Computed values

Pt in an interstitial position in quartz (SiO<sub>2</sub>) (P3<sub>2</sub>21, #154) (charge +1, spin 1/2, about C2 symmetry, nucleus: O with 2 Si at 1.63 to 1.64 Å, 2.52 Å from the atom with the most spin, mean of 2 alike) was studied in HSE06, where its net p-electron spin within the atom's projector augmented-wave sphere equals 0.039 electrons.